Simulation summary

Compound & Case & Functional & Remark & Result \\
\hline
O interstitial near the amorphous Al2O3/bixbyite In2O3(001) interface & 0.0 Å into the amorphous Al2O3 from interface 2, bonded to 2 Al + 1 O at charge +2, bonded to 4 In at charge -2 & HSE & one site in one model; this method missed its lab check & isotropic O-17 hyperfine coupling constant of the atom with the largest spin density, charge state +1 -59.4 MHz \\
O interstitial defect in the vicinity of the orthorhombic HfO2(100)/a-SiO2 interface & 0.1 Å into the orthorhombic HfO2 from interface 1, bonded to 4 Hf at charge +1, bonded to 3 Hf at charge -2 & HSE & one site in one model; its depth differs with its charge; this method missed its lab check & isotropic O-17 hyperfine coupling constant of the atom with the largest spin density, charge state -1 -71.6 MHz \\
a Ga vacancy with added H near the interface of amorphous SiO2 on β-Ga2O3(-201) & 2.5 Å into the β-Ga2O3 from interface 1 & HSE & one site in one model; this method missed its lab check & isotropic O-17 hyperfine coupling constant of the atom with the largest spin density, charge state +1 -50.5 MHz \\
O interstitial defect in the vicinity of the orthorhombic Hf0.5Zr0.5O2(100)/a-SiO2 interface & 1.3 Å inward from interface 1 in amorphous SiO2, bonded to 1 O + 1 Si at q = 0 and to 1 Hf + 1 Si at q = -2 & HSE & one site in one model; this method missed its lab check & isotropic O-17 hyperfine coupling constant of the atom with the largest spin density, charge state -1 -43.2 MHz \\